Simulation summary

Zr₄TeS₃Se₄, 2D slab by RPBE (remark: doubtful: it includes the strain energy of another functional's geometry) -> energy of mixing from ZrSSe and ZrTeSe as such sheets 3.285 meV/atom
monoclinic Nb₂W₃(110) (No. 12), 4.3 Å slab by AM05 -> work function 3.9 eV